Calculated properties

r²SCAN-L gives a neutral Ag-on-Au antisite in AuAgS4 in P2/c (24-atom cell, from the pure elements) a defect formation energy of 0.28 eV.
DFT (r2SCAN) predicts that a neutral La vacancy (V(La)) (next to 12 Cu, 1 La and 3 Zn) in ZnCu8La3 in P3m1, no. 156 (vs. pure elements, 36 atoms/cell) (remark: doubtful: a reported test of magnetic order or of stability may not show what is said of it) has a defect formation energy of 1.27 eV.
rVV10 gives neutral antisite vanadium on the Zr sublattice (4-fold site) in VZr2S4Te2 in Cm, no. 8 (vs. pure elements, 27 atoms/cell) a defect formation energy of 2.04 eV.
MACE-MPA-0 (machine-learned potential) gives neutral antisite I on the Pt sublattice (I(Pt)) in a sheet of PtAcI (vs. pure elements, 24 atoms/cell) a defect formation energy of 0.89 eV.
DFT (PBEsol) predicts that neutral antisite Cu on the Fe sublattice (Cu(Fe)) in CuFeO3 in R-3, no. 148 (vs. pure elements, 40 atoms/cell) (remark: not the ground state) has a defect formation energy of 2.68 eV.
DFT (PBEsol) predicts that a neutral V vacancy (site 3 of 3) in TiNb2V3N6 in P1 (36-atom cell, from the pure elements) has a defect formation energy of 1.13 eV.
DFT (r2SCAN) predicts that a neutral Hf vacancy (V(Hf)) in ordered Hf0.5Zr1.5N in P-3m1, no. 164 (vs. pure elements, 36 atoms/cell) has a defect formation energy of 3.68 eV.
SevenNet-0 (machine-learned potential) gives a neutral O vacancy (V(O)) (5-fold site) in PtHfSr2O6 in C2/m, no. 12 (vs. pure elements, 30 atoms/cell) a defect formation energy of 3.10 eV.
DFT (PBEsol) predicts that a neutral Ta vacancy (V(Ta)) in TaAu3Se4 in P-43m, no. 215 (vs. pure elements, 32 atoms/cell) has a defect formation energy of 4.72 eV.
vdW-DF2 gives a neutral Ca vacancy (V(Ca)) (8-fold site) in Ag2MgCa3 in P4/mmm, no. 123 (vs. pure elements, 24 atoms/cell) (remark: doubtful: it includes the strain energy of another functional's geometry) a defect formation energy of 1.36 eV.
r²SCAN+D3(BJ)-ATM gives a neutral O vacancy (V(O)) in a sheet of CaOCl (vs. pure elements, 24 atoms/cell) (remark: doubtful: it includes the strain energy of another functional's geometry) a defect formation energy of 0.89 eV.
DFT (PBEsol) predicts that a neutral Sr vacancy (V(Sr)) in RuSrP in P4/nmm, no. 129 (vs. pure elements, 24 atoms/cell) has a defect formation energy of 2.38 eV.
r²SCAN+D4 gives a neutral Sb vacancy (V(Sb)) (8-fold site) in AlRb6Sb3 in P21/m, no. 11 (vs. pure elements, 40 atoms/cell) (remark: doubtful: it includes the strain energy of another functional's geometry) a defect formation energy of 2.83 eV.
hybrid DFT (HSE06) gives a neutral O vacancy (next to 1 Fe and 1 Zr) in Sr3ZrFe2O9 in P-3m1 (45-atom cell, from the pure elements) (remark: doubtful: it includes the strain energy of another functional's geometry) a defect formation energy of 0.13 eV.
DFT (r2SCAN) predicts that a neutral Sb vacancy (V(Sb)) in ordered In0.8Ga0.2P0.6Sb0.4 in I-4m2, no. 119 (vs. pure elements, 30 atoms/cell) has a defect formation energy of 1.82 eV.
DFT (LDA) gives a neutral Ta vacancy (V(Ta)) (6-fold site) in Ta2TiMgO8 in C2, no. 5 (vs. pure elements, 24 atoms/cell) (remark: doubtful: it includes the strain energy of another functional's geometry) a defect formation energy of 16.81 eV.
r²SCAN+D4 predicts that the neutral N interstitial (N(i)) in Sb8Te3 in C2/m, no. 12 (in the antimony-rich limit, using a cell of 33 atoms) (remark: doubtful: it includes the strain energy of another functional's geometry) has a defect formation energy of 2.42 eV.
DFT (PBEsol) predicts that a neutral Cl vacancy in CsCdTlCl6 in P312 (27-atom cell, from the pure elements) has a defect formation energy of 1.62 eV.
hybrid DFT (HSE06) gives a neutral Bi interstitial in ScZrBi in I4/mmm (30-atom cell, from the pure elements) (remark: doubtful: it includes the strain energy of another functional's geometry) a defect formation energy of 2.48 eV.
DFT (PBEsol) gives a neutral Y-on-La antisite (site 2 of 3) in La3YO6 in P-6m2 (30-atom cell, from the pure elements) a defect formation energy of -0.12 eV.
r²SCAN+SOC gives a neutral Sr vacancy (V(Sr)) in Sn2In3RhSr3 in P31m, no. 157 (vs. pure elements, 27 atoms/cell) (remark: doubtful: it includes the strain energy of another functional's geometry) a defect formation energy of 3.11 eV.
r²SCAN+SOC gives neutral antisite Zn on the Nb sublattice (Zn(Nb)) (site 2 of 5) in ZnWNb14 in P4/mmm, no. 123 (vs. pure elements, 32 atoms/cell) (remark: doubtful: it includes the strain energy of another functional's geometry) a defect formation energy of -0.17 eV.
DFT (r2SCAN) gives a neutral As self-interstitial (As(i)) in Al3Ga2InAs6 in Pmm2, no. 25 (vs. pure elements, 24 atoms/cell) a defect formation energy of 3.23 eV.
PBEsol+D4 gives a neutral Np vacancy (V(Np)) in neptunium mononitride in Fm-3m, no. 225 (in the nitrogen-rich limit, using a cell of 32 atoms) a defect formation energy of 1.72 eV.